Q: What does ωB97X-D3(BJ) give for the reactant-side complex in the gas-phase protolytic ligand exchange AlH(CH3)2 + (CH3)3CNH2 → Al((CH3)3CNH)(CH3)2 + H2 (multiplicity = 1)?
A: The interatomic distance for the H-H bond made in the reaction is 3.42 angstrom and the H–H Mayer bond order (bond formed in the reaction) is 0.00.

Q: What does RPBE ΔSCF on r²SCAN+rVV10 geometries give for a C atom (in C8H20N2Si; bonded to 2 H, N and C; one of 4 alike) of reacted SiH2(NEt2)2 (split into C8H20N2Si (on Ir) and 2 × H (on Ir)) on Ir(111) (clean surface) (surface coverage 0.63 nm⁻²) (remark: its lab check passed, but had no case like this; other products may be lower; a charge-transfer final state, so the main line may lie higher)?
A: The C 1s binding energy (referenced to the Fermi level, calibrated to one measured line) is 285.85 eV.

Task: estimate the r²SCAN+rVV10 on rev-vdW-DF2 geometries result for an ordered monolayer of the carboxylic acid C12H24O3 (R-COOH → RCOO* + H*, R = 11-hydroxyundecyl, H* on a surface anion) on bare Cu2O(111) (4.84 molecules per nm², 3 per cell) (remark: this kind of calculation missed its lab check; such changes were mostly too negative; a non-stoichiometric surface may be more stable; not every molecule is bonded to the surface; protons moved, so the layer isn't quite the equation's product; includes a rearrangement of the surface).
Answer: coating-induced vacuum level shift without band bending -1.96 eV

Task: estimate the G0W0@ωB97X-D3(BJ)//ωB97X-D3(BJ) result for gaseous SiCl3(hfac) (name: trichloro(hexafluoroacetylacetonato)silane).
Answer: EB of occupied level 7 (numbered from the HOMO, degenerate levels grouped) 13.2 eV, EB of occupied level 8 (numbered from the HOMO, degenerate levels grouped) 13.4 eV, EB of occupied level 9 (numbered from the HOMO, degenerate levels grouped) 13.6 eV, EB of occupied level 10 (numbered from the HOMO, degenerate levels grouped) 14.7 eV, EB of occupied level 11 (numbered from the HOMO, degenerate levels grouped) 15.0 eV and EB of occupied level 12 (numbered from the HOMO, degenerate levels grouped) 15.5 eV

Task: estimate the r²SCAN-D4//ωB97X-D3(BJ) result for the gas-phase dissociative ionization e⁻ + BH2(NMe2) → BH2 + NMe2⁺ (rearranged) + 2 e⁻ (remark: not checked against measurements).
Answer: thermodynamic threshold (T = 0 K) 11.31 eV

Task: estimate the HSE06 on r²SCAN+rVV10 geometries result for polar orthorhombic (Pca21) ZrO2 with Al on 6.25% of the cation sites and compensating vacancies on 1.56% of the O sites, with the dopants filling adjacent cation planes in turn, normal to the polar phase's b axis (no applied stress, Zr30Al2O63 supercell, polarization reversed uniformly by way of the tetragonal phase) (remark: not checked against measurements; the path passes a structure below both polar states).
Answer: polarization switching barrier 10.0 meV per formula unit

Task: estimate the r²SCAN-D4//ωB97X-D3(BJ) result for the vapor-phase conversion of Ta(CH3)2F3 and Al(CH3)3 into Ta(CH3)3F2 and Al(CH3)2F by exchange of ligands (remark: not checked against measurements).
Answer: ΔH of reaction at 298 K -13.4 kJ mol⁻¹

Task: estimate the ωB97X-D3(BJ) result for the TS of the protolysis BCl2F(g) + HF(g) → BClF2(g) + HCl(g) (via the spin-singlet route).
Answer: r(B–Cl) for the bond being broken 2.02 angstrom, MBO of the breaking B–Cl bond 0.79, r(H–F) for the bond being broken 1.16 angstrom, MBO of the breaking H–F bond 0.43, forming B–F bond length 1.55 angstrom and MBO(B···F) for the bond being formed 0.70

Q: What does rev-vdW-DF2 give for the reaction Ru(dmpd)2* + O* → Ru(dmpd)* + CH3C(CH2)CHC(CH2)(CH3)O* on Ru(10-15) precovered with 5.9 O per nm² (1.69 nm² cell, dmpd: 2,4-dimethylpentadienyl) (remark: this method missed its lab check on clean surfaces' barriers; the layer rearranges into a higher form than its reference, and a lower one may exist; the search may have missed a lower arrangement of the layer; DFT didn't follow the whole path)?
A: The activation energy Ea (reference: reactants adsorbed separately) is 1.51 eV.

Q: What does rev-vdW-DF2 give for the band of the Ge-B stretch of BH2 bonded to Ge and Si (mixed with the twist of BH2 bonded to Ge and Si; one mode per cell) at the reacting site after the step BH3(g) + H* → BH2* + H2(g) (at a surface Ge atom next to Si) on Si(001)-2x1 with a chemisorbed H layer (supercell cross-section 2.4 nm²) (remark: not checked against measurements; the product may have lower forms)?
A: The integrated IR absorption intensity per cell, polarised along the surface normal is 0.1 km/mol.

Q: What does harmonic transition-state theory on optB88-vdW//rev-vdW-DF2 give for SiCl4* dissociation to SiCl3* + Cl* at the (111) surface of molybdenum (remark: the same calculation in rev-vdW-DF2 missed its lab check on barriers; it probably has a faster way to split; no saddle, as the path falls straight to the products; a reactant or product has no intact minimum; further bonds break past the saddle)?
A: The base-10 logarithm of the per-site reverse rate constant in s⁻¹ at 300 °C and unit coverages is -10.7.

Task: estimate the rev-vdW-DF2//r²SCAN+rVV10 result for the removal of one surface atom as CH2(g) on hydrogen-terminated diamond(100) (2×1), a single H on every dimer atom, after 1.0 HF per nm² have adsorbed (1.01 nm^2 surface supercell) (remark: not checked against measurements; a rebuilt layer, which a real surface needn't reach; an upper bound).
Answer: E_rem, lowest value among the sites found, any ligands sourced from the surface 5.96 eV

Q: What does r²SCAN+rVV10//rev-vdW-DF2 give for the reaction Al(C2H5)(EtCp)* → Al(C2H5)* + (EtCp)* on Al-terminated Ni2Al3(10-11) (remark: the same calculation in rev-vdW-DF2 missed its lab check; an adsorbate's ring lies on the surface, and has nearly left its metal; the saddle has no imaginary mode on a rigid slab; the barrier may be too low, as DFT didn't follow the whole path)?
A: The activation energy (Ea) relative to the adsorbed reactant state is 0.05 eV.

Task: estimate the PBEsol result for polar orthorhombic ZrO2 (space group Pca2_1) with 3.12% of the cations replaced by Ge and 3.12% by Ce (cell and ions relaxed to zero stress, single Zr30GeCeO64 SQS cell, single-domain state, 1 along the long axis, 3 along P measured from the fluorite phase) (remark: not checked against measurements).
Answer: elastic modulus C44 77 GPa, elastic modulus C55 73 GPa and elastic modulus C66 108 GPa

Task: estimate the r²SCAN+rVV10 result for a perovskite CaTiO3 supercell of 8 formula units with 1 Ti replaced by Ga and another 1 by Ta (minimum-energy configuration among those sampled, fully optimized, P1 symmetry, a ≤ b ≤ c in pseudocubic notation) (remark: this method missed its lab check; the cell is polar, so this may be a frozen ferroelectric's response).
Answer: soft-mode frequency along the a axis 90 cm⁻¹, soft-mode frequency along the b axis 58 cm⁻¹, frequency of the c-polarised soft phonon 121 cm⁻¹, ratio of the soft-mode dielectric strength to the ionic permittivity along a 0.25, b-axis soft-mode contribution normalized to the b-axis ionic dielectric constant 0.75 and soft-mode fraction of the ionic dielectric constant along c 0.17

Q: What does r2SCAN give for an O atom (bonded to 1 In and 2 Ga at 1.81 to 2.20 Å) (the higher in coupling of 2 such) in indium gallium oxide (amorphous, 1 In per 2 Ga) (quenched sample no. 6, free of defects) (remark: such values missed their lab check; a learned potential made the glass)?
A: The electric quadrupole coupling constant C_Q of the O-17 nucleus is 6.51 MHz and the η (EFG) is 0.51.